DFT results

formula & space group & system & functional & remark & result \\
\hline
TcSiO4 & Cmmm & - & r2SCAN & - & ρ 5.65 g/cm³; energy above the convex hull of competing phases 126 meV atom⁻¹; cohesion energy 5.93 eV/atom \\
NbNi2As3 & Pnma & - & r2SCAN+rVV10 & - & V/N 15 Å^3/atom \\
CuAu$_{5}$Se$_{3}$ & No. 1 & - & r2SCAN+rVV10 & - & magnetization M 0.0 μB per atom \\
AmCo$_{2}$ & No. 141 & - & r2SCAN & - & formation energy 0.1 eV/atom \\
SiN$_{2}$O$_{7}$ & No. 2 & - & HSE06+D3 & - & V/N 14 Å^3/atom \\
Cs$_{2}$ErInBr$_{2}$Cl$_{4}$ & No. 128 & - & HSE06 under pressure (with r2SCAN+rVV10's cells and pressures) & 4f levels left out & volume deformation potential a$_{V}$ of the smallest direct HSE06 gap 4.05 eV \\
GaTi$_{4}$SbO$_{12}$ & No. 18 & - & r2SCANh & - & theoretical band gap in the presence of spin-orbit coupling 3.82 eV; ρ 5.18 g/cm³; energy above the convex hull of competing phases 14 meV atom⁻¹ \\
CoSn2O6 & P-1 & - & r2SCAN+U+rVV10 & - & theoretical minimum direct energy gap 1.62 eV \\
Ba$_{2}$Tc$_{3}$O$_{8}$ & No. 65 & - & PBE0 & - & V/N 13 Å^3/atom \\
Zr$_{4}$O & No. 64 & - & r2SCAN & - & magnetization M 0.0 μB per atom \\
RbN$_{2}$ & No. 71 & - & r2SCAN & - & V/N 22 Å^3/atom \\
Hf$_{2}$Nb$_{2}$Mn$_{6}$GaAl & No. 160 & - & r2SCAN & - & formation energy -0.2 eV/atom \\
Mg$_{3}$GeO$_{5}$ & No. 166 & - & r2SCAN & - & theoretical band-gap energy 4.3 eV \\
W$_{5}$Be$_{4}$B$_{2}$ & No. 139 & - & r2SCAN & - & modulus of rigidity (G) 132 GPa; elastic modulus (E) 334 GPa \\
triclinic LaN4ScSr3 & P-1 & - & r2SCAN & - & formation energy -1.2 eV/atom \\
HfWO$_{4}$ & No. 2 & non-spin-polarized & r2SCAN & - & modulus of rigidity (G) 100 GPa; elastic modulus (E) 261 GPa \\